DFT results

Crystal, Case, Theory, Remark, Vacuum level at the polarization's positive face minus that at its negative face [eV]
a free-standing (001) film of 4 cation layers cut from polar orthorhombic (Pca21) HfO2, "polar axis c, with 2 H2O taken up on each face per 26 Å² cell", r2SCAN on r2SCAN+rVV10 geometries, not checked against measurements; it may have no barrier to the lower form; sensitive to the arrangement of H; only metastable, -0.72
"free-standing ZrO2 slab (parent phase: polar orthorhombic Pca21, orientation: (011), cation layers: 8)", "c is the polar axis, NH on O sites at 1 per 38 Å² on each surface, faces assigned from the as-cleaved polarization", HSE06 on r2SCAN+rVV10 geometries, "not checked against measurements; the film left that phase as it relaxed, and what it became depends on the search; sensitive to the arrangement of H", 0.00
"free-standing Hf0.5Zr0.5O2 slab (parent phase: polar orthorhombic Pca21, orientation: (001), cation layers: 6)", "polar axis c, Hf and Zr in alternate planes, with 1 × (O replaced by N on the positive face and H⁺ added on the negative face) per 26 Å² cell", LDA on r2SCAN+rVV10 geometries, not checked against measurements; sensitive to the arrangement of H, 1.46